Task: estimate the r²SCAN result for Ga3Cu8Ti5 [No. 221].
Answer: bulk modulus 146 GPa

Task: estimate the r²SCAN result for BeZnBPN4 [No. 82].
Answer: volume 8.1 Å³/atom